Simulation summary

formula & symmetry & theory & atomic volume [Å^3/atom] \\
\hline
monoclinic rubidium bismuth fluoride (RbBiF4) & P21/m & rev-vdW-DF2 & 19.7 \\